Calculated properties

At the optB88-vdW//rev-vdW-DF2 level, *CH2CH(CH2)O → *CH2CHCH2 + *O over Mo(111) (remark: the same calculation in rev-vdW-DF2 missed its lab check) shows an energy barrier for the surface reaction from the adsorbed initial state of 0.31 eV.
At the transition-state theory on optB88-vdW//r2SCAN+rVV10 level, tricarbonyl(trimethylenemethane)ruthenium adsorbed on a full inhibitor layer of (dimethylamino)trimethylsilane (bound by SiMe3(NMe2) → SiC5H14N* + ½ H2; 1.9 per nm²) on bare Ru(0001) surface (1.57 nm² cell, gas at 10 Pa) (remark: not checked against measurements; it binds more strongly between the inhibitors; with estimated vibrations) shows a log10 of the equilibrium fractional coverage by the intact molecule at 250 °C, ignoring reactions of -10.7.
According to PBEsol on r2SCAN geometries, Sc on Cu's site at the intrinsic stacking fault on (111) in Cu (Fm-3m) (remark: not checked against measurements) has a segregation energy at the site closest to the fault plane (negative = bound) of -0.045 eV.
At the PBEsol on HSE06 geometries level, Co on Hf's site in monoclinic HfO2 (P21/c) (charge -1, spin 2, about C1 symmetry, nucleus: O with 3 Hf at 2.10 to 2.19 Å and 1 Co at 2.31 Å, 2.31 Å from the atom with the most spin) shows an isotropic hyperfine parameter a for ¹⁷O of -8.20 MHz, an electron–nuclear dipolar coupling constant T for ¹⁷O (A∥ = A_iso + 2T) of -2.58 MHz, a quadrupolar coupling constant χ of oxygen-17 of -1.39 MHz and a local spin population from Voronoi analysis of 0.056 electrons.
At the transition-state theory on rev-vdW-DF2//r2SCAN+rVV10 level, the etch step (*N)2(*NH)SiCl + HCl(g) → (*N)2SiCl2···*NH2 (HCl adding across the Si-N back bond (to *NH)) on β-Si3N4(0001) slab covered with 6.0 Cl/nm² and 6.0 NH/nm² (1.50 nm² cell) (remark: r2SCAN+rVV10 missed its lab check on barriers) shows a log10 reaction rate (s⁻¹ per free site, from gas, 1 Torr, 25 °C) of -29.5, a log10 reaction rate (s⁻¹ per free site, from gas, 1 Torr, 250 °C) of -16.0, a log10 reaction rate (s⁻¹ per free site, from gas, 1 Torr, 600 °C) of -8.8 and a decadic logarithm of the barrier-crossing rate constant in s⁻¹ from the adsorbed state at 25 °C of -22.9.
According to HSE06-D3(BJ)//r2SCAN+rVV10 with a ωB97M-V cluster correction, the reaction GeH4(g) + Cl* → GeH3* + HCl(g) (exchange with a surface group; the two bonds swap partners) at a surface Si atom on Si(111):Cl (1.15 nm² cell) (remark: not checked against measurements) has a transition-state energy above the adsorbed reactants of 3.42 eV, a TS energy relative to isolated reactants of 3.25 eV, an activation barrier for the reverse reaction, starting from the adsorbed products of 2.93 eV and an overall Ea (max. rise from any state to a later state, incl. desorption) of 3.42 eV.
According to ωB97M-V/C-PCM//B3LYP-D4 with no outer waters, the aqueous half-reaction [Au(OH)3(H2O)] + 2 H⁺ + 2 e⁻ ⇌ [Au(OH)(H2O)] + 2 H2O (remark: the same calculation in ωB97M-V/SMD missed its lab check) has a standard electrode potential vs SHE of 1.36 V.
According to transition-state theory on r2SCAN+rVV10 with RPBE's prefactor, a single Cu adatom on the Co(0001) surface alloy with 25 at.% Pb in the outermost layer (remark: not checked against measurements; the added element's arrangement is assumed; the prefactor is assumed, and may be tenfold off) has an adatom-surface atom exchange rate per path at 25 °C of 0.0014 s⁻¹, an adatom-surface atom exchange rate per path at 100 °C of 1.5 s⁻¹, an adatom-surface atom exchange rate per path at 250 °C of 4600 s⁻¹ and an adatom-surface atom exchange rate per path at 400 °C of 390000 s⁻¹.